Calculated properties

HfSn2GeO8 [P-4m2, No. 115], point defect V_{O}^{0} (next to 1 Hf and 2 Sn), 24-atom cell, from the pure elements
functional: r²SCAN-L
formation energy: 4.2 eV

HfZr2TiN4 [P4mm, No. 99]
functional: HSE06
remark: doubtful: it includes the strain energy of another functional's geometry
formation energy: -1.8 eV per atom

Ti2Co3Al3 [P4mm, No. 99], point defect Pb_{Al} (12-fold site), 1 in 12
functional: WC
remark: doubtful: it includes the strain energy of another functional's geometry
substitution energy: 1.7 eV

InAl3PAs3 [P3m1, No. 156], (11-20) surface plane, 10.1 Å film
functional: HISS
ionization energy: 5.9 eV

WCrB [Immm], neutral W-on-Cr antisite, 30-atom cell, from the pure elements
functional: r2SCAN
formation energy: 0.9 eV

Ca3SeC3 [P-6m2, No. 187]
functional: PBEsol
formation energy: -0.6 eV per atom

TiPd6Bi [P4/mmm, No. 123]
functional: r2SCAN
lattice constant a: 3.994 Å
lattice constant c: 8.025 Å

Cs2CuAuI6 [I4/mmm, No. 139], point defect V_{I}^{0} (6-fold site), 30-atom cell, from the pure elements
functional: HSE06
remark: doubtful: it includes the strain energy of another functional's geometry
formation energy: 0.6 eV

TiMoSeTe3 [C2/m, No. 12], sheet, 1 layer
functional: MACE-MPA-0 (machine-learned potential)
remark: doubtful: it includes the strain energy of another functional's geometry
formation energy: -0.5 eV per atom

Ir2Rh [Immm, No. 71], (001) surface plane, 12.1 Å film
functional: r²SCAN+SOC
computed band gap: 0.0 eV

CsNa2Li3Bi2 [P3m1, No. 156]
functional: r2SCAN
electron effective mass: 0.09 electron masses

MgSc2MnO6 [R-3, No. 148], (11-20) surface plane, 10.5 Å film
functional: r²SCAN+rVV10
computed band gap: 1.7 eV